* germanium oxide (I-4m2), at 600 K: r2SCAN phononic part of the thermal conductivity 4.5 W/mK, lattice contribution to thermal conductivity in the isotopically pure limit 4.5 W/mK, lattice thermal conductivity κ_L for 100 nm grains 3.7 W/mK, thermal diffusivity of the lattice 2.1 mm²/s, heat-capacity-weighted mean anharmonic linewidth relative to frequency (%) 3.1
* YBO2Te (Cmc21), at 300 K: r2SCAN lattice contribution to the thermal conductivity parallel to a 6.2 W/mK, c-axis phonon thermal conductivity k_ph 11 W/mK
* LiH2C5O4 (P-1), at 300 K: r2SCAN phononic part of the thermal conductivity 2.1 W/mK, lattice contribution to thermal conductivity in the isotopically pure limit 2.1 W/mK, lattice thermal conductivity κ_L for 100 nm grains 1.8 W/mK, thermal diffusivity of the lattice 1.1 mm²/s, heat-capacity-weighted mean anharmonic linewidth relative to frequency (%) 2.5
* CuB2S4O16 (P-1), at 300 K: r2SCAN phononic part of the thermal conductivity 2.1 W/mK, lattice contribution to thermal conductivity in the isotopically pure limit 2.1 W/mK, lattice thermal conductivity κ_L for 100 nm grains 1.8 W/mK, thermal diffusivity of the lattice 1.1 mm²/s, heat-capacity-weighted mean anharmonic linewidth relative to frequency (%) 2.0
* Gd3Sc5O12 (Ia-3d), at 300 K: r2SCAN phononic part of the thermal conductivity 2.5 W/mK, lattice thermal conductivity κ_L for 100 nm grains 1.9 W/mK, thermal diffusivity of the lattice 1.0 mm²/s
* huntite (CaMg3C4O12), at 600 K: r2SCAN lattice contribution to the thermal conductivity parallel to a 2.5 W/mK, κ_lat (b axis) 2.5 W/mK, c-axis phonon thermal conductivity k_ph 2.7 W/mK
* TiGeO4 (P21/c), at 300 K: r2SCAN lattice contribution to the thermal conductivity parallel to a 5.5 W/mK, κ_lat (b axis) 5.6 W/mK, c-axis phonon thermal conductivity k_ph 6.6 W/mK
* Ga4Mn3LaO12 (Im-3), at 600 K: r2SCAN+U phononic part of the thermal conductivity 5.3 W/mK